First-principles data

We ran r²SCAN ΔSCF on r²SCAN+rVV10 geometries on a surface Ti atom (bonded to 3 O, and to N of the adsorbate; 0.6 Å above the adsorbate-free surface's top heavy atom) beside adsorbed atomic N on TiN(111) slab capped by a complete O plane in place of the next N plane, with one O–H bond per three capping O atoms (adsorbed at a surface density of 1.08 × 10¹⁴ per cm²) (remark: its lab check passed, but had no case like this; an idealized termination; its calibration, in a metal, may not carry over; a bond of the surface opens) and found that its binding energy of the Ti 2p3/2 photoemission line (zero at the Fermi level, calibrated using one measured line) is 455.85 eV.
When a surface Ti atom (bonded to 8 Si, and to N of the adsorbate; level with the adsorbate-free surface's top heavy atom) beside intact adsorbed NH3 on bare C54-TiSi2(001) (coverage 0.64 per nm²) is calculated with RPBE ΔSCF on r²SCAN+rVV10 geometries (remark: its lab check passed, but had no case like this; the thin slab distorts; the surface is metastable, as it has a lower form; its calibration, in a metal, may not carry over), the binding energy of the Ti 2p3/2 photoemission line (zero at the Fermi level, calibrated using one measured line) is 453.99 eV.